According to r²SCAN with a full core hole, an O atom (neighbours Zn at 1.92 Å (which has 4 O), Zn at 1.97 Å (4 O), Zn at 2.01 Å (4 O), In at 2.29 Å (6 O)) in a-In–Ga–Zn–O with cation ratio In:Ga:Zn = 1:1:2 (non-defective cell, melt-quench realization 6, spectrum broadened by 1 eV, photon energies calibrated using the experimental ZnO peak) (remark: not checked against measurements; a learned potential made the glass) has an O K-edge absorption cross section at the 1st of 3 peaks of 1.07 Mb, a X-ray absorption cross-section σ at the 2nd of 3 O K-edge peaks of 0.69 Mb and an O K-edge XAS peak height (absolute cross section, 3rd of 3 peaks) of 0.50 Mb.
According to r²SCAN with a full core hole, an O atom (of a hydroxyl; neighbours In at 2.22 Å (which has 5 O), Ga at 2.22 Å (6 O), In at 2.43 Å (6 O); H at 0.971 Å; 0.97 Å from the defect) at interstitial H (charge +1; as a hydroxyl; nearest metals In at 2.6 Å, Ga at 2.6 Å, In at 2.7 Å, In at 2.8 Å and In at 3.5 Å) in amorphous In-Ga-O with In:Ga = 2:1 (broadening = 1 eV, energy calibrated to expt. ZnO peak) (remark: not checked against measurements; a learned potential made the glass) has an O K-edge peak absorption cross section (single peak) of 1.54 Mb.
At the r²SCAN with half a core hole level, an O atom (neighbours Ga at 1.84 Å (which has 5 O), Ga at 1.86 Å (5 O), Zn at 1.94 Å (5 O)) in a-In–Ga–Zn–O with cation ratio In:Ga:Zn = 2:3:1 (non-defective cell, melt-quench realization 1, spectrum broadened by 1 eV, photon energies calibrated using the experimental ZnO peak) (remark: not checked against measurements; a learned potential made the glass) shows an O K-edge absorption cross section at the 1st of 3 peaks of 1.27 Mb, a X-ray absorption cross-section σ at the 2nd of 3 O K-edge peaks of 0.87 Mb and an O K-edge XAS peak height (absolute cross section, 3rd of 3 peaks) of 0.60 Mb.
At the LAK with a full core hole on r²SCAN geometries level, an O atom (neighbours Ga at 1.81 Å (which has 4 O), Ga at 1.83 Å (4 O), Zn at 2.05 Å (5 O)) in amorphous Ga-Zn oxide (Ga:Zn = 2:1) (defect-free, quenched sample 2, 1 eV broadening, energy scale calibrated to ZnO's measured peak) (remark: not checked against measurements; a learned potential made the glass) shows an O K-edge absorption cross section at the 1st of 3 peaks of 1.02 Mb, a X-ray absorption cross-section σ at the 2nd of 3 O K-edge peaks of 1.00 Mb and an O K-edge XAS peak height (absolute cross section, 3rd of 3 peaks) of 0.64 Mb.
At the r²SCAN with a full core hole level, an O atom (neighbours Ga at 1.83 Å (which has 4 O), Zn at 1.90 Å (3 O), In at 2.08 Å (6 O); 2.93 Å from the defect) at an O vacancy (charge 0; the missing O was bonded to 2 Ga and 2 Zn; nearest metals Ga at 1.5 Å, Ga at 1.6 Å, Zn at 2.5 Å, Zn at 3.3 Å and Zn at 3.6 Å) in amorphous InGaZnO4 of low density (5.24 g/cm³) (1 eV broadening, energy scale calibrated to ZnO's measured peak) (remark: not checked against measurements; a learned potential made the glass) shows an O K-edge absorption cross section at the 1st of 2 peaks of 0.85 Mb and a X-ray absorption cross-section σ at the 2nd of 2 O K-edge peaks of 1.00 Mb.
According to r²SCAN with half a core hole, an O atom (of a hydroxyl; neighbours Zn at 1.96 Å (which has 4 O), In at 2.03 Å (4 O); H at 0.993 Å; 0.99 Å from the defect) at interstitial H (charge +1; as a hydroxyl; nearest metals Zn at 2.5 Å, Ga at 2.7 Å, In at 2.8 Å, Zn at 3.0 Å and Zn at 3.1 Å) in amorphous In-Ga-Zn oxide (In:Ga:Zn = 1:3:6) (1 eV broadening, energy scale calibrated to ZnO's measured peak) (remark: not checked against measurements; a learned potential made the glass) has an O K-edge absorption cross section at the 1st of 4 peaks of 0.63 Mb, a X-ray absorption cross-section σ at the 2nd of 4 O K-edge peaks of 0.94 Mb, an O K-edge XAS peak height (absolute cross section, 3rd of 4 peaks) of 1.54 Mb and a σ_abs at the 4th of 4 O K-edge maxima of 0.66 Mb.
At the r²SCAN with half a core hole level, an O atom (of a hydroxyl; neighbours Ga at 1.89 Å (which has 4 O), Ga at 1.97 Å (5 O); H at 0.984 Å; 0.98 Å from the defect) at interstitial H (charge +1; as a hydroxyl; nearest metals Ga at 2.3 Å, Ga at 2.4 Å, In at 2.8 Å, Ga at 2.9 Å and In at 3.0 Å) in a-In–Ga–Zn–O with cation ratio In:Ga:Zn = 1:2:1 (broadening = 1 eV, energy calibrated to expt. ZnO peak) (remark: not checked against measurements; a learned potential made the glass; includes a lasting rearrangement of the glass) shows an O K-edge absorption cross section at the 1st of 2 peaks of 1.57 Mb and a X-ray absorption cross-section σ at the 2nd of 2 O K-edge peaks of 0.80 Mb.
At the r²SCAN with a full core hole level, the mean spectrum of 56 random O atoms in a-In–Ga–Zn–O with cation ratio In:Ga:Zn = 3:1:2 (pristine structure, 1 eV smearing, energy scale set by matching the ZnO peak to experiment) (remark: not checked against measurements; a learned potential made the glass) shows an O K-edge peak absorption cross section (single peak) of 0.90 Mb.
At the r²SCAN with half a core hole level, an O atom (neighbours Zn at 1.98 Å (which has 4 O), In at 2.10 Å (5 O), Zn at 2.12 Å (5 O), In at 2.23 Å (5 O)) in amorphous In-Zn-O with In:Zn = 1:2 (non-defective cell, melt-quench realization 4, spectrum broadened by 1 eV, photon energies calibrated using the experimental ZnO peak) (remark: not checked against measurements; a learned potential made the glass) shows an O K-edge absorption cross section at the 1st of 4 peaks of 1.00 Mb, a X-ray absorption cross-section σ at the 2nd of 4 O K-edge peaks of 1.07 Mb, an O K-edge XAS peak height (absolute cross section, 3rd of 4 peaks) of 0.57 Mb and a σ_abs at the 4th of 4 O K-edge maxima of 0.50 Mb.
According to r²SCAN with a full core hole, an O atom (of a hydroxyl; neighbours Ga at 2.12 Å (which has 5 O), In at 2.19 Å (6 O), In at 2.29 Å (6 O); H at 0.986 Å; 0.99 Å from the defect) at interstitial H (charge +1; as a hydroxyl; nearest metals Ga at 2.7 Å, Ga at 2.7 Å, In at 2.8 Å, In at 2.8 Å and In at 3.0 Å) in a-In–Ga–Zn–O with cation ratio In:Ga:Zn = 4:1:1 (broadening = 1 eV, energy calibrated to expt. ZnO peak) (remark: not checked against measurements; a learned potential made the glass) has an O K-edge absorption cross section at the 1st of 2 peaks of 0.79 Mb and a X-ray absorption cross-section σ at the 2nd of 2 O K-edge peaks of 1.26 Mb.
At the r²SCAN with a full core hole level, an O atom (neighbours Ga at 1.87 Å (which has 4 O), Zn at 1.97 Å (4 O), Zn at 2.07 Å (5 O), In at 2.36 Å (6 O)) in a-In–Ga–Zn–O with cation ratio In:Ga:Zn = 2:2:1 (non-defective cell, melt-quench realization 7, spectrum broadened by 1 eV, photon energies calibrated using the experimental ZnO peak) (remark: not checked against measurements; a learned potential made the glass) shows an O K-edge peak absorption cross section (single peak) of 1.32 Mb.
At the r²SCAN with a full core hole level, an O atom (neighbours Ga at 1.89 Å (which has 4 O), Ga at 1.90 Å (4 O), Ga at 2.02 Å (5 O), Ga at 2.05 Å (5 O); 3.69 Å from the defect) at an O vacancy (charge +2; the missing O was bonded to 3 Ga; nearest metals Ga at 1.8 Å, Ga at 1.9 Å, Ga at 2.6 Å, Ga at 3.2 Å and Ga at 3.3 Å) in amorphous Ga-Zn-O with Ga:Zn = 5:1 (broadening = 1 eV, energy calibrated to expt. ZnO peak) (remark: not checked against measurements; a learned potential made the glass; includes a lasting rearrangement of the glass) shows an O K-edge absorption cross section at the 1st of 3 peaks of 1.45 Mb, a X-ray absorption cross-section σ at the 2nd of 3 O K-edge peaks of 0.97 Mb and an O K-edge XAS peak height (absolute cross section, 3rd of 3 peaks) of 0.64 Mb.
At the r²SCAN with a full core hole level, an O atom (of a hydroxyl; neighbours Zn at 1.96 Å (which has 4 O), Zn at 2.01 Å (4 O), In at 2.28 Å (6 O); H at 0.981 Å; 0.98 Å from the defect) at interstitial H (charge +1; as a hydroxyl; nearest metals Zn at 2.5 Å, Zn at 2.5 Å, Ga at 2.5 Å, In at 2.7 Å and In at 3.2 Å) in amorphous In-Ga-Zn oxide (In:Ga:Zn = 2:1:2) (1 eV broadening, energy scale calibrated to ZnO's measured peak) (remark: not checked against measurements; a learned potential made the glass) shows an O K-edge peak absorption cross section (single peak) of 1.60 Mb.
At the LAK with a full core hole on r²SCAN geometries level, an O atom (neighbours In at 2.08 Å (which has 5 O), In at 2.14 Å (6 O), In at 2.21 Å (6 O), In at 2.30 Å (6 O)) in amorphous In-Zn-O with In:Zn = 5:1 (non-defective cell, melt-quench realization 5, spectrum broadened by 1 eV, photon energies calibrated using the experimental ZnO peak) (remark: not checked against measurements; a learned potential made the glass) shows an O K-edge absorption cross section at the 1st of 2 peaks of 1.14 Mb and a X-ray absorption cross-section σ at the 2nd of 2 O K-edge peaks of 0.63 Mb.
At the r²SCAN with a full core hole level, an O atom (of a hydroxyl; neighbours Zn at 1.90 Å (which has 4 O), Zn at 1.95 Å (4 O), Ga at 2.26 Å (5 O); H at 1.005 Å; 1.01 Å from the defect) at interstitial H (charge +1; as a hydroxyl; nearest metals Ga at 2.3 Å, Zn at 2.4 Å, Zn at 2.4 Å, Ga at 2.7 Å and Ga at 3.0 Å) in a-In–Ga–Zn–O with cation ratio In:Ga:Zn = 1:4:1 (broadening = 1 eV, energy calibrated to expt. ZnO peak) (remark: not checked against measurements; a learned potential made the glass) shows an O K-edge absorption cross section at the 1st of 4 peaks of 0.93 Mb, a X-ray absorption cross-section σ at the 2nd of 4 O K-edge peaks of 1.18 Mb, an O K-edge XAS peak height (absolute cross section, 3rd of 4 peaks) of 1.34 Mb and a σ_abs at the 4th of 4 O K-edge maxima of 0.48 Mb.
According to r²SCAN with a full core hole, an O atom (neighbours Zn at 1.94 Å (which has 5 O), Zn at 1.95 Å (4 O), Zn at 1.98 Å (4 O), Ga at 2.24 Å (5 O)) in amorphous In-Ga-Zn oxide (In:Ga:Zn = 2:1:3) (defect-free, quenched sample 5, 1 eV broadening, energy scale calibrated to ZnO's measured peak) (remark: not checked against measurements; a learned potential made the glass) has an O K-edge absorption cross section at the 1st of 2 peaks of 1.35 Mb and a X-ray absorption cross-section σ at the 2nd of 2 O K-edge peaks of 0.55 Mb.
At the r²SCAN with half a core hole level, an O atom (neighbours Ga at 1.83 Å (which has 4 O), Zn at 1.92 Å (4 O), Zn at 2.03 Å (4 O), Zn at 2.14 Å (3 O); 2.46 Å from the defect) at an O vacancy (charge 0; the missing O was bonded to 1 Ga and 2 Zn; nearest metals Zn at 1.6 Å, Zn at 1.6 Å, Ga at 2.4 Å, Zn at 2.7 Å and Zn at 2.8 Å) in amorphous Ga-Zn-O with Ga:Zn = 1:5 (broadening = 1 eV, energy calibrated to expt. ZnO peak) (remark: not checked against measurements; a learned potential made the glass) shows an O K-edge peak absorption cross section (single peak) of 1.54 Mb.
At the r²SCAN with half a core hole level, an O atom (neighbours Zn at 1.97 Å (which has 4 O), Zn at 2.01 Å (4 O), In at 2.10 Å (5 O), In at 2.34 Å (6 O)) in amorphous In-Zn-O with In:Zn = 1:3 (non-defective cell, melt-quench realization 5, spectrum broadened by 1 eV, photon energies calibrated using the experimental ZnO peak) (remark: not checked against measurements; a learned potential made the glass) shows an O K-edge absorption cross section at the 1st of 2 peaks of 1.11 Mb and a X-ray absorption cross-section σ at the 2nd of 2 O K-edge peaks of 0.81 Mb.
According to r²SCAN with a full core hole, an O atom (neighbours In at 2.08 Å (which has 6 O), In at 2.09 Å (6 O), In at 2.16 Å (6 O)) in a-In–Ga–Zn–O with cation ratio In:Ga:Zn = 2:1:1 (non-defective cell, melt-quench realization 8, spectrum broadened by 1 eV, photon energies calibrated using the experimental ZnO peak) (remark: not checked against measurements; a learned potential made the glass) has an O K-edge absorption cross section at the 1st of 2 peaks of 1.06 Mb and a X-ray absorption cross-section σ at the 2nd of 2 O K-edge peaks of 0.78 Mb.
At the r²SCAN with half a core hole level, an O atom (neighbours Ga at 1.89 Å (which has 3 O), Ga at 1.89 Å (5 O), Zn at 1.96 Å (4 O); 3.18 Å from the defect) at an O vacancy (charge 0; the missing O was bonded to 2 Ga and 1 Zn; nearest metals Zn at 1.5 Å, Ga at 1.9 Å, Ga at 2.4 Å, Ga at 2.9 Å and Zn at 3.2 Å) in amorphous Ga-Zn-O with Ga:Zn = 1:2 (broadening = 1 eV, energy calibrated to expt. ZnO peak) (remark: not checked against measurements; a learned potential made the glass; includes a lasting rearrangement of the glass) shows an O K-edge absorption cross section at the 1st of 3 peaks of 1.05 Mb, a X-ray absorption cross-section σ at the 2nd of 3 O K-edge peaks of 1.14 Mb and an O K-edge XAS peak height (absolute cross section, 3rd of 3 peaks) of 0.55 Mb.
According to LAK with a full core hole on r²SCAN geometries, an O atom (neighbours Zn at 1.86 Å (which has 5 O), Ga at 1.88 Å (5 O), Zn at 1.94 Å (5 O)) in amorphous Ga-Zn-O with Ga:Zn = 1:1 (non-defective cell, melt-quench realization 8, spectrum broadened by 1 eV, photon energies calibrated using the experimental ZnO peak) (remark: not checked against measurements; a learned potential made the glass) has an O K-edge absorption cross section at the 1st of 2 peaks of 1.06 Mb and a X-ray absorption cross-section σ at the 2nd of 2 O K-edge peaks of 0.43 Mb.
At the r²SCAN with half a core hole level, an O atom (neighbours In at 2.07 Å (which has 5 O), In at 2.07 Å (5 O), In at 2.15 Å (6 O)) in amorphous In-Ga-Zn oxide (In:Ga:Zn = 10:1:1) (defect-free, quenched sample 6, rearranged to a lower form, 1 eV broadening, energy scale calibrated to ZnO's measured peak) (remark: not checked against measurements; a learned potential made the glass) shows an O K-edge absorption cross section at the 1st of 3 peaks of 1.09 Mb, a X-ray absorption cross-section σ at the 2nd of 3 O K-edge peaks of 0.72 Mb and an O K-edge XAS peak height (absolute cross section, 3rd of 3 peaks) of 0.84 Mb.
At the r²SCAN with a full core hole level, an O atom (neighbours In at 2.12 Å (which has 5 O), In at 2.15 Å (5 O), In at 2.21 Å (5 O), In at 2.58 Å (7 O)) in amorphous In-Ga-O with In:Ga = 3:1 (non-defective cell, melt-quench realization 5, spectrum broadened by 1 eV, photon energies calibrated using the experimental ZnO peak) (remark: not checked against measurements; a learned potential made the glass) shows an O K-edge absorption cross section at the 1st of 4 peaks of 1.01 Mb, a X-ray absorption cross-section σ at the 2nd of 4 O K-edge peaks of 0.85 Mb, an O K-edge XAS peak height (absolute cross section, 3rd of 4 peaks) of 0.46 Mb and a σ_abs at the 4th of 4 O K-edge maxima of 0.44 Mb.
According to r²SCAN with a full core hole, an O atom (neighbours Ga at 1.84 Å (which has 4 O), Ga at 1.84 Å (4 O), In at 2.16 Å (6 O); 3.86 Å from the defect) at an O vacancy (charge 0; the missing O was bonded to 1 In and 2 Ga; nearest metals Ga at 1.4 Å, In at 1.9 Å, Ga at 2.2 Å, In at 3.6 Å and Ga at 3.7 Å) in amorphous In-Ga-O with In:Ga = 1:1 (broadening = 1 eV, energy calibrated to expt. ZnO peak) (remark: not checked against measurements; a learned potential made the glass) has an O K-edge absorption cross section at the 1st of 4 peaks of 1.13 Mb, a X-ray absorption cross-section σ at the 2nd of 4 O K-edge peaks of 0.90 Mb, an O K-edge XAS peak height (absolute cross section, 3rd of 4 peaks) of 0.71 Mb and a σ_abs at the 4th of 4 O K-edge maxima of 0.51 Mb.